Formula	Space group	Case	Functional	Remark	Result
BaGeBi2	Cmcm	-	DFT (LDA)	doubtful	D(E) averaged from about 0.2 eV below to about 0.2 eV above EF 0.366 states/eV per atom
Ag2AuIn	P4/mmm	on the lattice of Ni2AuIn	rSCAN	-	calculated band gap 0.0 eV
monoclinic ordered Ta0.5Nb0.5As	Cm	-	PET-OMAD-S (machine-learned potential)	-	ΔEf -0.4 eV per atom
monoclinic Pt1 S8 Sn2 Ti1	Cm	-	r2SCAN+rVV10	-	ΔEf -0.8 eV per atom